Simulation summary

r2SCAN+rVV10 gives the band of the rock of SiH2 bonded to I and O (mixed with the skeletal bend at SiH2 bonded to I and O; twist of SiH2 bonded to I and O; one mode per cell) at the reacting site after the step O-H* + SiH2I2 → O-SiH2I* + HI on amorphous SiO2 with 4.1 OH per nm² (1.5 nm² cell) (remark: such values missed their lab check in r2SCAN+rVV10; one small patch, and a learned potential made the glass; the product may have lower forms) an ω_harm of 575 cm-1 and a harmonic vibrational frequency upon H-to-D isotopic substitution of 433 cm-1.
RPBE//rev-vdW-DF2 gives the reaction MoCp(CO)2(NO)* → MoCp(CO)2* + NO* on Mo(110) precovered with 11.4 H per nm² (1.75 nm² cell) (remark: only an estimate, as no saddle converged) an E_a,app (from the gas-phase reactant) of -1.89 eV and a change in transition-state energy from the clean surface, with both energies relative to the gas of 1.06 eV.
ωB97M-V//ωB97X-D3(BJ) predicts that the gas-phase dissociation c-C4H3F5⁺ → C4H3F4⁺ (SMILES F[C]1CC(F)C1(F)F) + F (parent molecule: 1,1,2,2,3-pentafluorocyclobutane) (remark: not checked against measurements) has a 0 K dissociation energy of 3.14 eV.
LAK on r2SCAN geometries predicts that an O atom (neighbours In at 2.13 Å (which has 6 O), In at 2.17 Å (5 O), In at 2.19 Å (5 O), In at 2.27 Å (6 O); 3.29 Å from the defect) at an O vacancy holding one H (charge 0; as H on metal; the missing O was bonded to 4 In; nearest metals In at 1.9 Å, In at 2.0 Å, In at 2.4 Å, In at 3.8 Å and In at 3.8 Å) in amorphous In-Ga oxide (In:Ga = 3:1) (remark: not checked against measurements; a learned potential made the glass; it may ionize in a larger cell; this form is never the stable one in HSE06) has a ¹⁷O isotropic hyperfine coupling constant of -50.2 MHz, a smallest-magnitude principal value of the ¹⁷O hyperfine tensor of -43.2 MHz, a principal ¹⁷O HFCC (middle in magnitude) of -43.4 MHz and a principal ¹⁷O hyperfine coupling constant of largest magnitude of -63.9 MHz.
HSE06 ΔSCF on r2SCAN+rVV10 geometries predicts that a Hf atom (bonded to 4 Br, and to N of the surface) of intact adsorbed HfBr4 on β-Si3N4(0001) with 6.0 NH2 and 6.0 NH per nm² (coverage 0.67 per nm²) (remark: not checked against measurements; less sure, as electrons probably drifted into a level that the hole pulls down; less sure for a transition metal in a compound) has a Hf 4f7/2 binding energy shift relative to Hf bonded to 4 Br in gas-phase HfBr4 of -2.50 eV.
r2SCAN on HSE06 geometries predicts that Ti substituting for Hf in monoclinic HfO2 (P21/c, no. 14) (charge -2, spin 1, about C1 symmetry, nucleus: Ti with 7 O at 2.14 to 2.34 Å, part of the defect and with the most spin) (remark: transition-metal guests' couplings missed their lab check; the orbital term is left out, and may be large; in a test radical the isotropic part was over 25% off the all-electron value) has an A_dip(⁴⁷Ti) (A∥ = A_iso + 2A_dip) of -2.75 MHz.
transition-state theory on optB88-vdW//r2SCAN+rVV10 gives the reaction [C4H9S]* + Ta(NMe2)5 → NMe2* + [C4H9S]Ta(NMe2)4 (Ta(NMe2)5 = pentakis(dimethylamido)tantalum) at a full inhibitor layer of butanethiol (bound by BuSH → C4H9S* + ½ H2; 5.7 per nm²) on bare (0001) face of ruthenium (1.57 nm² cell, gas at 10 Pa) (remark: not checked against measurements; a surface atom is drawn up, over an unknown barrier; an inhibitor lifts off the surface, over an unknown barrier; from a constrained structure, not a true saddle; with estimated vibrations) a common logarithm of the forward reaction rate coefficient (per second, from the adsorbed state) at 250 °C of -66.6.
binary-encounter-Bethe (BEB) theory on Hartree-Fock orbitals with an ωB97M-V threshold gives gaseous Co(tBu-dad) (name: (1,4-di-tert-butyl-1,4-diazabutadiene)cobalt) (remark: not checked against measurements; its ionization threshold is unsure; Hartree-Fock's electronic state may differ from DFT's; a ground state's spin is unsure) a k_iz (Maxwellian, T_e = 2 eV) of 2.7e-15 m³/s, a k_iz (Maxwellian, T_e = 3 eV) of 1.1e-14 m³/s, a k_iz (Maxwellian, T_e = 5 eV) of 5e-14 m³/s and a k_iz (Maxwellian, T_e = 10 eV) of 2.2e-13 m³/s.